| formula | space group | method | result |
|---|---|---|---|
| Ga₃Pt₁₂W | P4/mmm | DFT-r2SCAN | inverse volume compressibility 242 GPa |
| CmTlPo₂ | R-3m | DFT-HSE06 | calculated min. direct gap 0.91 eV |
| Al₂YbSe₄ | Cccm | DFT-r2SCAN | avg. Bader charge (Yb) 1.54 e; avg. Bader charge (Al) 2.23 e; avg. Bader charge (Se) -1.50 e |
| Fe₂Ge | Pnma | DFT-r2SCAN | modulus of rigidity (G) 47.8 GPa; elastic modulus 126 GPa; lateral contraction ratio ν 0.31; ρ 8.03 g/cm³; inverse volume compressibility 105 GPa; universal anisotropy index (5G_V/GR + KV/KR − 6) 2.4 |
| Mn₂CrNb₃ | P4/mmm | DFT-r2SCAN | bare intraband plasma frequency ħω_p 5.33 eV; minimum unscreened ħω_p over polarizations 5.00 eV; lowest-energy plasmon 11.07 eV; percentage of solar radiation absorbed by an opaque slab 40 %; fraction of daylight transmitted by a 10-nm-thick film 11 %; width of the photon-energy range with hyperbolic dispersion 0.00 eV |
| La5GeS5 | C2/m | r2SCAN+rVV10 | formation energy -2.18 eV atom⁻¹ |
| AlAg₂ | P2₁/m | DFT-r2SCAN | Ag 4d contribution to N(EF) in states per eV per Ag atom 0.044; Al 3p contribution to N(EF) in states per eV per Al atom 0.34 |
| Au₈CaSb₃ | P1 | DFT-r2SCAN | Ca 3d contribution to N(EF) in states per eV per Ca atom 0.21; Au 5d contribution to N(EF) in states per eV per Au atom 0.091; Sb 5s contribution to N(EF) in states per eV per Sb atom 0.065; Sb 5p contribution to N(EF) in states per eV per Sb atom 0.55 |